First-principles data

gas-phase formation of Nb(NH2)4Cl and HCl from Nb(NH2)3Cl2 and NH3 by protonolysis | ωB97X-D3(BJ) | new Nb–N bond length in the first product 1.98 Å | Mayer bond order (MBO) of the newly formed Nb–N bond in the first product 1.13 | q_Hirshfeld(Nb) in product 1 0.87 e | length of the newly formed H–Cl bond in the second product 1.28 Å | Mayer bond order of the new H-Cl bond in the second product 0.99